DFT results

| Crystal | Method | Specific resistance [fΩ m²] |
|---|---|---|
| Cu Σ19(331) GB with a loose-site vacancy | r2SCAN (on a learned potential's structure) | 0.211 |